hybrid DFT (HSE06) predicts that huntite-type Ga<sub>3</sub>YB<sub>4</sub>O<sub>12</sub> has a calculated smallest direct gap of 6.614 eV. DFT-PBE gives a sheet of GeSb2Te4 (+4% uniaxial strain along a shortest lattice vector) (remark: doubtful: the gap is so narrow that the bands may be crossed or inverted) a calculated smallest direct gap of 0.325 eV. DFT (LDA) predicts that InAl5N6 (P3m1) has a calculated smallest direct gap of 1.597 eV. DFT (r2SCAN) gives Zn<sub>2</sub>CdMgS<sub>4</sub> (Cm, No. 8) a calculated smallest direct gap of 2.589 eV.